Computed values

formula & space group & system & functional & remark & result & experimental value \\
\hline
Al3NiRh2 & P4/mmm, tetragonal & - & DFT-HSE06 & - & energy of formation -1.13 eV per atom & - \\
ScGdO3 & Pnma, orthorhombic & under uniaxial strain of +1% in the [100] direction & DFT-r2SCAN & - & lowest optical phonon at the zone centre (negative if imaginary) 83.20 cm⁻¹ & - \\
Ga2Zn2Y & I4/mmm, tetragonal & at p = 1.5 GPa & DFT-PBEsol & - & volume 17.3 Å³ per atom & - \\
CdPb3Te4 & P4/mmm, tetragonal & - & DFT-PBEsol & - & shear modulus (Hill average) 23.95 GPa; Young's modulus (Hill average) 61.23 GPa; elastic constant C11 76.15 GPa; elastic constant C12 47.35 GPa; elastic constant C13 12.44 GPa; elastic constant C33 117.0 GPa & - \\
V3Te & Pm-3m, cubic & - & DFT-PBEsol & without LO-TO splitting & top optical phonon 281 cm⁻¹ & - \\
Ti3Sn & Pm-3m & +0.5% uniaxial strain along [111] & HSEsol & - & volume 17.4 Å³ per atom & - \\
AlAuHf & P63/mmc, hexagonal & lattice parameters set to NbAuAl values & DFT-r2SCAN & - & mean distance to the nearest neighbour 2.688 Å; mean distance from the Hf site to its 14 nearest neighbours 2.951 Å & - \\
La4SiGeS2 & I-4m2 & - & DFT (LDA) & - & energy of formation -1.53 eV per atom & - \\
ordered In0.4Al0.6P & I-4m2, tetragonal & at p = 1 GPa & DFT-HSE06 & - & lowest optical phonon at the zone centre (negative if imaginary) 62.34 cm⁻¹ & - \\
CdO & R3m, rhombohedral & under uniaxial strain of -1% in the [0001] direction & B3LYP+SOC & - & calculated band gap 1.36 eV & CdO (Fm-3m): optical gap 2.3 eV (undoped) \\
CuAuPd & I4mm, tetragonal & - & DFT-PBEsol & - & volume 14.3 Å³ per atom & - \\
Ba2GaNbO6 & Fm-3m & - & DFT-HSE06 & - & density 6.812 g/cm³; mean distance to the nearest neighbour 2.165 Å; lattice constant a 8.041 Å; mean distance from the Ba site to its 12 nearest neighbours 2.843 Å & - \\
AlCuMo2 & I4/mmm, tetragonal & lattice parameters set to V2CuAl values & SCAN & - & density of states within about 0.2 eV of the Fermi level 0.445 states/eV per atom; mean Fermi velocity 6.256 10⁵ m/s & - \\
ordered Ga0.25Al0.75As0.5Sb0.5 & P-4m2, tetragonal & - & DFT (LDA) & - & mean electron mass 0.06 electron masses & - \\
SnGaZn2Ba & Fmm2, orthorhombic & - & r2SCAN+D3(BJ) & - & density of states within about 0.4 eV of the Fermi level 0.316 states/eV per atom & - \\
TaC & P-62m, hexagonal & - & DFT-PBEsol & - & density of states within about 0.4 eV of the Fermi level 0.548 states/eV per atom & - \\
CdZn4SeTe4 & R3m & - & HISS & - & elastic Debye temperature 225.3 K & - \\
MgPt2CaSr & Imm2, orthorhombic & - & PET-MAD-S 1.6 (machine-learned potential) & without LO-TO splitting & top optical phonon 278 cm⁻¹ & - \\
InAl3P3Sb & Pmm2 & +1.5% biaxial strain in the (001) plane & PET-OMAD-S (machine-learned potential) & without LO-TO splitting & top optical phonon 404 cm⁻¹ & - \\
PbRbSbCl6 & P312, trigonal & at p = 0.5 GPa & DFT-r2SCAN & - & volume 34.2 Å³ per atom & - \\
AuPAs & P3m1, trigonal & - & DFT-r2SCAN & - & lowest optical phonon at the zone centre (negative if imaginary) 119.7 cm⁻¹ & - \\
1T-HfS2 & P-3m1, trigonal & +3.6% shear, axes [1-100] and [11-20] & DD-RSH-CAM & - & calculated smallest direct gap 2.670 eV & - \\
MnCo & Pm-3m & +2.4% biaxial strain in the (110) plane & DFT-HSE06 & doubtful; without LO-TO splitting & top optical phonon 270 cm⁻¹ & - \\
RuFe5 & Cmmm, orthorhombic & - & PET-OMat-S (machine-learned potential) & - & energy of formation 0.07 eV per atom & - \\
PbZr3 & P63/mmc, hexagonal & - & PBEsol+SOC & - & calculated band gap 0.00 eV & PbZr3 (A15, Pm-3n): band gap 0 eV (a metal, no gap) \\
Al2Pt2Ba & I4/mmm, tetragonal & - & DFT-r2SCAN & - & resistivity times mean free path, ρλ (along c) 32.91 10⁻¹⁶ Ω m² & - \\
ordered TiSi0.75Ge0.25 & C2/m, monoclinic & - & DFT-r2SCAN & - & density of states within about 0.2 eV of the Fermi level 0.517 states/eV per atom & - \\
Ti2FeIr2PdAl2 & P-4m2 & -1% biaxial strain in the (001) plane & HSE12s & doubtful & volume 14.1 Å³ per atom & - \\
ordered Si0.5Ge0.5 & Pmm2, orthorhombic & - & PET-MAD-S 1.6 (machine-learned potential) & - & volume 21.4 Å³ per atom & - \\
cristobalite-type GeO2 & P41212, tetragonal & under uniaxial strain of +0.75% in the [100] direction & optB86b-vdW & - & calculated band gap 3.50 eV & unstrained GeO2 (amorphous): optical gap 5.63 eV \\
Al2CaSe4 & Cccm, orthorhombic & - & DFT-PBEsol & - & energy of formation -1.20 eV per atom & - \\
GaLi2BS4 & I-4, tetragonal & lattice parameters set to Li2ScBS4 values & DFT-HSE06 & - & calculated band gap 4.46 eV & - \\